Computed values

BeWO4 (F-43m) | hybrid DFT (HSE06) | net moment: 0.00 μB/atom
Ni6GaGe2Sb (Cmcm) | DFT (r2SCAN) | net moment: 0.00 μB/atom
Ba2InAlO5 (P4/ncc, #130) | hybrid DFT (HSE06) | net moment: 0.00 μB/atom
CaMg3Ni2H8 (P-1) | DFT (r2SCAN) | net moment: 0.00 μB/atom
Sr3PbSe4 (I4/mmm, #139) | r²SCAN+rVV10 | net moment: 0.00 μB/atom
BaAg7FeV7F48 (C2/m) | DFT (r2SCAN) (remark: the magnetic order is undecided) | net moment: 0.06 μB/atom
Na2BiSbO6 (Pnn2, #34) | DFT (r2SCAN) | net moment: 0.00 μB/atom
SrTi2O4 (Cmcm, #63) | hybrid DFT (HSE06) | net moment: 0.00 μB/atom